ZrScAl6 (Fm-3m) / r2SCAN+rVV10 (remark: doubtful: it includes the strain energy of another functional's geometry) / alloy formation enthalpy from the Pm-3m parent compounds ScAl3 and ZrAl3: -7.423 meV/atom